DFT results

When a thermal ALD recipe for Ru on Ru(0001) (pulse order: CpRu(CH3)(CO)2, O3, H2) (doses: 10 Pa for 2 s then 100 Pa for 10 s then 100 Pa for 10 s, with 5 s purges) is calculated with a mean-field microkinetic model on r2SCAN+rVV10//rev-vdW-DF2 (worse than guessing on published processes) (remark: this model missed its lab check; the model has no sink for the precursor's carbon, so any that stays limits growth; self-limited growth), the net Ru growth per cycle (300 °C) is 3.2 atoms/nm² and the net Ru growth per cycle (400 °C) is 3.2 atoms/nm².